* double-layer InSe with no interlayer rotation at the halfway point of the slip between AbbA BccB and AbbA CaaC stacking orders, P = 0.5 GPa along the layer normal, ABC notation starting at the bottom, uppercase for anion sites: r²SCAN+rVV10 (remark: not checked against measurements) energy (enthalpy) relative to AbbA BccB stacking 24.67 meV per unit cell, spacing of the atomic planes bounding the van der Waals gap 3.157 Å